First-principles data

According to HSE06 with r²SCAN's spin-orbit shift, MoSe2/MoS2 bilayer has a calculated Eg(MoS2) of 2.07 eV and a calculated Eg(MoSe2) of 1.79 eV.